{"formula": "triclinic C6Al2Cl10N2S4", "sg": "P-1, no. 2", "xc": "vdW-DF3-opt2", "remark": "doubtful: it includes the strain energy of another functional's geometry", "ΔEf [eV atom⁻¹]": -0.6}
{"formula": "orthorhombic Hf3TiO8", "sg": "Pmmm, no. 47", "xc": "rev-vdW-DF2", "cell volume per atom [Å3/atom]": 10}
{"formula": "orthorhombic TiWMoCo", "sg": "Imm2, no. 44", "case": "using the TiNbMoCo cell parameters", "xc": "SOGGA11", "density of states within about 0.2 eV of the Fermi energy [states/eV per atom]": 1.174, "Fermi velocity averaged over the Fermi surface [10⁵ m/s]": 2.798, "spin polarization P close to the Fermi level [%]": 5.16, "maximum site-projected spin moment [Bohr magnetons]": 0.753}
{"formula": "tetragonal Cd2SeTe", "sg": "P-4m2, no. 115", "case": "under uniaxial strain of +2% in the [100] direction", "xc": "DFT-LDA", "CBM effective mass [m_0]": 0.04}
{"formula": "orthorhombic Zn4S2SeTe", "sg": "Ama2, no. 40", "xc": "r²SCAN", "CBM effective mass [m_0]": 0.16}
{"formula": "hexagonal Cr4MoN3", "sg": "P63/mmc, no. 194", "xc": "PBEsol+DMFT", "maximum dynamically screened moment of a d shell in the paramagnetic state [Bohr magnetons]": 2.546, "largest equal-time local magnetic moment of any d shell [Bohr magnetons]": 2.876}
{"formula": "Co2Rh3NiAl6", "sg": "Pm", "xc": "OFR2", "remark": "doubtful: it includes the strain energy of another functional's geometry", "ΔEf [eV atom⁻¹]": -0.8}
{"formula": "orthorhombic CaCdCu4O6", "sg": "Pmm2, no. 25", "case": "+1% biaxial strain parallel to (001), zero out-of-plane strain", "xc": "vdW-DF-cx", "calculated E_gap [eV]": 0.0}
{"formula": "monoclinic HfNiGe", "sg": "P21/m, no. 11", "xc": "PET-OMat-S (machine-learned potential)", "ΔEf [eV atom⁻¹]": -0.7}
{"formula": "tetragonal Mo2Ni", "sg": "I4/mcm, no. 140", "xc": "GGA-PBEsol", "density of states within about 0.2 eV of the Fermi energy [states/eV per atom]": 1.028}
{"formula": "Sc2Co2Ge3", "sg": "Cmcm", "xc": "r2SCAN+rVV10", "remark": "doubtful: it includes the strain energy of another functional's geometry", "ΔEf [eV atom⁻¹]": -0.6}
{"formula": "tetragonal Ni7Ga", "sg": "I4/mmm, no. 139", "xc": "r²SCAN", "remark": "doubtful", "ΔEf [eV atom⁻¹]": -0.1}
{"formula": "InAl2N2Sb", "sg": "Cm", "xc": "HSE", "ΔEf [eV atom⁻¹]": -0.4}
{"formula": "Ga7AlTe2Se6", "sg": "P3m1", "case": "+2% uniaxial strain along [1-100]", "xc": "GGA-PBEsol", "harmonic average of the effective mass of holes over crystal directions [m_0]": 0.208}
{"formula": "orthorhombic RhPt2AlGa", "sg": "Cmmm, no. 65", "case": "-1.2% isotropic strain within the (100) plane", "xc": "MACE-MPA-0 (machine-learned potential)", "cell volume per atom [Å3/atom]": 15}
{"formula": "trigonal PbWS2Se2", "sg": "P-3m1, no. 164", "case": "using the SnWS2Se2 cell parameters", "xc": "HSE", "density of states within about 0.2 eV of the Fermi energy [states/eV per atom]": 0.243}
{"formula": "trigonal HgSiSe", "sg": "P3m1, no. 156", "case": "under an applied pressure of 3 GPa", "xc": "HSE", "density of states within about 0.2 eV of the Fermi energy [states/eV per atom]": 0.244, "Fermi velocity averaged over the Fermi surface [10⁵ m/s]": 10.09}
{"formula": "CaAg6Sn2", "sg": "P4/mmm", "xc": "r2SCAN+SOC", "ΔEf [eV atom⁻¹]": -0.1}
{"formula": "tetragonal Fe2CrCSn", "sg": "P4/mmm, no. 123", "xc": "r²SCAN", "net magnetization [μB per atom]": 1.3}
{"formula": "tetragonal germanium diselenide", "sg": "I-42d, no. 122", "case": "under an applied pressure of 4 GPa", "xc": "r²SCAN", "CBM effective mass [m_0]": 0.41}
{"formula": "tetragonal Ru2CoAl4", "sg": "P4/mmm, no. 123", "xc": "r²SCAN", "second-order elastic constant C33 [GPa]": 302.1, "second-order elastic constant C44 [GPa]": 82.52, "polycrystalline Poisson's ratio ν (Hill average)": 0.276, "polycrystalline longitudinal sound velocity [km s⁻¹]": 6.850, "polycrystalline transverse sound velocity [km s⁻¹]": 3.808, "Debye temperature from elastic constants [K]": 523.3}
{"formula": "orthorhombic Zn2OCl2", "sg": "Fddd, no. 70", "case": "under uniaxial strain of +1% in the [001] direction", "xc": "DFT-LDA", "harmonic average of the effective mass of holes over crystal directions [m_0]": 1.465}
{"formula": "trigonal Co2NiSi2", "sg": "P3m1, no. 156", "xc": "BEEF-vdW", "density of states within about 0.2 eV of the Fermi energy [states/eV per atom]": 0.792, "spin polarization P close to the Fermi level [%]": -40.43, "maximum site-projected spin moment [Bohr magnetons]": 1.582}
{"formula": "Nb2TaSiGe5", "sg": "C2", "case": "-1.2% biaxial strain in the (001) plane", "xc": "HSE", "calculated E_gap [eV]": 0.0}